| Compound | Symmetry | Case | Method | Remark | Result | expt. |
|---|---|---|---|---|---|---|
| t-ZrO2 | - | neutral O vacancy, 24-site supercell, μ_Zr at the Zr-rich limit | LAK | doubtful: it includes the strain energy of another functional's geometry | energy of formation 0.5 eV | - |
| AlGaIn2Sb3As | Cm, #8 | - | DFT-PBE | - | mixing enthalpy with respect to Cm In2GaAlSb4 and Cm In2GaAlAs4 3.452 meV per atom | - |
| Ru | Fm-3m | (111) surface, 6.5 Å film | DFT-PBEsol | - | specific surface energy 2.6 J/m2 | - |
| α-AlLiO2 | R-3m, #166 | (11-20) surface plane, 4.2 Å thick film | revPBE | doubtful: it includes the strain energy of another functional's geometry | specific surface energy 2.2 J/m2 | - |
| ZnMgO2 | Pmn21, #31 | (100) surface plane, 8.3 Å thick film | PBE+D3(BJ) | - | electron affinity χ 3.4 eV | - |
| Si3N4 | - | (0001)-oriented slab, roughly 7 Å in thickness, outermost N sites occupied by Sb | HSE06@PBE | - | electron affinity χ 3.4 eV | - |
| Mo2WCrAs4I4 | - | nanosheet | optB88-vdW | doubtful: it includes the strain energy of another functional's geometry | enthalpy of mixing from the two-dimensional end members WMoAs2I2 and CrMoAs2I2 of the same structure type 56.23 meV per atom | - |
| Pt2Sn2Se5S3 | - | nanosheet | DFT-PBE | doubtful: the reference from which the result counts may be unsound | IP 5.3 eV | - |
| Al3GaN4 | P3m1, #156 | Ge replacing Ga, substituted fraction x = 1/4 | PET-OMat-S (machine-learned potential) | - | substitution energy 1.3 eV | - |
| tetragonal Mn2As | P4/nmm | (001) surface, 6.3 Å film | DFT-PBE | doubtful | DOS near E_F (about ±0.2 eV) 1.229 states/eV per atom; spin polarisation near the Fermi level -24.86 %; maximum spin magnetic moment on a single atom 3.185 Bohr magnetons | - |
| NbTaN2 | P-6m2, #187 | (11-20) surface plane, 8.8 Å thick film | DFT-r2SCAN | - | DOS near E_F (about ±0.2 eV) 0.492 states/eV per atom | - |
| monoclinic HfO2 | - | (001) surface plane, 7.8 Å thick film | DFT (LDA) | doubtful: it includes the strain energy of another functional's geometry | specific surface energy 1.9 J/m2 | - |
| rhombohedral Sb | - | - | AM05 | doubtful | DOS near E_F (about ±0.4 eV) 0.145 states/eV per atom | - |
| Ga3InSe2S2 | P3m1, #156 | As replacing S (next to 3 In), substituted fraction x = 1/8 | PBE+D3(BJ) | - | substitution energy 2.2 eV | - |
| Hf3SiO8 | Cmmm, #65 | (010) surface plane, 9.9 Å thick film | DFT-PBEsol | - | average distance from each atom to its closest neighbor 1.872 Å; z_max − z_min of the slab's atomic positions 9.281 Å; minimum interatomic distance 1.694 Å | - |
| TiZrO4 | Pmn21, #31 | (100) surface plane, 3.9 Å thick film | DFT-PBEsol | - | average distance from each atom to its closest neighbor 1.837 Å; z_max − z_min of the slab's atomic positions 2.441 Å; minimum interatomic distance 1.810 Å | - |
| Sn2SSe | R-3m, #166 | - | PET-OMAD-S (machine-learned potential) | - | atomic volume 25 A^3/atom | - |
| SnNb3S8 | - | nanosheet | DFT-PBE | - | theoretical energy gap 0.0 eV | - |
| Cd4SSeTe2 | R3m | (11-20) surface, 6.6 Å film | DFT-r2SCAN | - | IP 5.7 eV | - |
| TiO2(B) | - | (100) surface plane, 17.3 Å thick film | Buckingham (force field) | - | specific surface energy 1.2 J/m2 | TiO2 (rutile, P42/mnm): mean surface energy 2.2 J/m² (surface enthalpy) |
| TaNbCN | P3m1 | Pb substituting for Ta, 1 in 9 | DFT-PBE | - | a-axis lattice constant 3.074 Å; unit-cell edge length c 5.504 Å; mean distance between the dopant and its 6 nearest neighbours 2.449 Å; atomic volume change ΔΩ/Ω_0 2.717 % | - |
| Zn3CdS4 | - | (11-20)-oriented slab, ~8 Å thick, indexed on the ordered crystal's axes, outermost S replaced by O | DFT-PBE | - | theoretical E_g^dir 1.940 eV | - |
| Au7Cu | Fm-3m, #225 | - | MACE-MPA-0 (machine-learned potential) | - | Hill-averaged shear modulus G_H 22.22 GPa; Young's modulus (Voigt–Reuss–Hill average) 63.13 GPa; elastic stiffness coefficient c11 151.2 GPa; elastic stiffness coefficient c12 123.5 GPa; elastic stiffness coefficient c44 30.48 GPa; ν_H 0.421 | - |
| Al2In4As3Sb3 | P3m1, #156 | neutral Al vacancy (next to 1 As and 3 Sb), periodic cell with 36 atoms | DFT-PBEsol | - | mean outward displacement of first-shell atoms from the defect site -0.345 Å; largest displacement of a host atom 0.476 Å | - |
| La4N2Se3 | Pnnm, #58 | (100) surface plane, 14.4 Å thick film | HSEsol | - | IP 3.6 eV | - |
| PbSbAsO6 | P312, #149 | (11-20) surface plane, 10.3 Å thick film | DFT-PBEsol | - | IP 7.2 eV | - |
| Ga2Al3N5 | R-3m, #166 | Si replacing Ga, 25% Si-doped | DFT-PBEsol | - | a-axis lattice constant 2.880 Å; unit-cell edge length c 36.76 Å; mean distance between the dopant and its 6 nearest neighbours 1.978 Å; atomic volume change ΔΩ/Ω_0 1.301 % | - |
| InGa2ScN4 | P3m1 | (11-20) surface, 5.0 Å film | DFT-PBEsol | - | electron affinity χ 3.8 eV | - |
| Sn2HfS6 | C2/m, #12 | nanosheet, 2-layer-thick film | PBE+D3(BJ) | - | electron affinity χ 5.6 eV | - |
| Sr2CrO4Cl | Pbcm | neutral C interstitial, 32-atom cell, from the pure elements | DFT-r2SCAN | doubtful | energy of formation 3.8 eV | - |
| NbO2 | I41/a, #88 | neutral O vacancy (site 1 of 2), periodic cell with 24 atoms | DFT-PBE | - | mean outward displacement of first-shell atoms from the defect site -0.041 Å; largest displacement of a host atom 0.318 Å | - |
| S-phase Al2CuMg | - | (001) surface plane, 14.2 Å thick film | DFT-PBE | - | DOS near E_F (about ±0.2 eV) 0.357 states/eV per atom | - |